derived from AMSET without the carriers' screening of phonons (r2SCAN's bands fitted to HSE06's, with spin-orbit coupling), and from the phonons' Boltzmann equation (r2SCAN) run on Ba2GeAs2P2 in I212121, temperature: 300 finished: peak figure of merit with electrons at 600 K for the lattice scaled from 300 K = 0.77
r2SCAN+rVV10 run on Ag1 B1 S2 in R3c, No. 161 finished: density = 4.17 g/cm³, energy above competing phases = 14 meV/atom, cohesive energy = 4.25 eV/atom
r2SCAN+rVV10 run on K4Sn2Sb2BrCl in R3m, (0001) surface finished: surface energy = 0.47 J/m²
r2SCAN's bands fitted to HSE06's (with spin-orbit coupling) run on Cs2PtTe2 in Immm, temperature: 600, bands: hse06, doping: 21 finished: band gap of the bands used, in HSE06 with spin-orbit coupling, negative for an overlap = 1.74 eV
r2SCAN+rVV10 run on Zr4AlC3 in P63/mmc finished: shear modulus = 127 GPa, Young's modulus = 303 GPa
DFT-r2SCAN run on Ag1 Ba4 Ca2 Hf8 O24 Y1 in Pm, No. 6 finished: energy of formation = -3.50 eV per atom
r2SCAN+rVV10 run on C3 Li4 in C2/m, No. 12 finished: net moment = 0.00 μB per atom
anisotropic Eliashberg theory in r2SCAN run on Hf7 S1 Te2 in R3̄m, No. 166 finished: superconducting temperature by anisotropic Eliashberg theory in r2SCAN = 5.0 K
DFT-r2SCAN run on ordered Ga₀.₇₅Al₀.₂₅N(102) surface in I4̄2m, No. 121 finished: ionization potential = 5.93 eV
DFT-HSE06 run on K2 Pd3 Te4 in Fddd, No. 70 finished: energy of formation = -0.80 eV per atom
DFT-PBEsol run on Ra3ThHg4 in P4/mmm finished: net moment = 0.00 μB per atom
r2SCAN+rVV10 run on Au1 Ba1 Dy1 Se3 in Cmcm, No. 63 finished: shear modulus = 26 GPa, Young's modulus = 68 GPa